First-principles data

Cu2 Sc1 [I4/mmm, #139] by GGA-PBE → lattice parameter along the a axis 3.309 Å, lattice parameter c 8.394 Å
rhombohedral graphite (C) [R-3m, #166], 2D sheet, 1 layer by rev-vdW-DF2 → energy of cleavage 0.36 J/m²
Ni3 Ru1 Si8 [Pm-3m, #221], neutral vacant nickel site, 24-atom cell, from the pure elements by r²SCAN → defect formation energy 2.46 eV
Au1 Cu2 Sn1 [Cmcm, #63] by GGA-PBEsol → E_form -0.05 eV per atom
GaAlP2 [R3m], (11-20) surface, 7.8 Å film by PBE+D3(BJ) (remark: doubtful: it includes the strain energy of another functional's geometry) → E_surf 1.07 J/m²
LaSn2Pb [P4/mmm] by GGA-PBE → mean density of states in a window of roughly ±0.4 eV centred on E_F 0.604 states/eV per atom, Γ-point frequency of the computational cell's topmost phonon branch 129.5 cm-1, ħω_p (directional average) 6.446 eV, bare in-plane plasma frequency ω_p,ab 6.488 eV, Drude plasma energy ħω_p along the c axis 6.360 eV, direction-averaged resistivity scaling figure of merit (ρ_0λ) 10.74 10⁻¹⁶ Ω m²
rock-salt CsCl [Fm-3m], (001) surface, 6.9 Å film by PBE+D3 → E_surf 0.21 J/m²
Cd1 Sr1 [Pm-3m, #221] by PBEsol+SOC → mean density of states in a window of roughly ±0.4 eV centred on E_F 0.736 states/eV per atom
(100)-oriented Hf1 O2 surface [P42/nmc, #137], 12.6 Å film by GGA-PBEsol → electron affinity χ 2.01 eV [lab value: Hf1 O2 (phase not stated): electron affinity = 2.7 eV]
(11-20)-oriented Au1 Cr1 O2 surface [R-3m, #166], 7.6 Å film by vdW-DF-C09 → largest local spin magnetic moment μ_spin 2.912 μ_B
ordered Hf0.5Ti0.5O2, (001) surface slab, about 7 Å thick (on the ordered crystal's own axes), with Se for the outermost O by GGA-PBEsol → electron affinity χ 4.74 eV
Sb1 Sc1 Se2 Te1 [R3m, #160], 2D sheet, 1 layer by HSE (remark: doubtful) → ionization energy 6.30 eV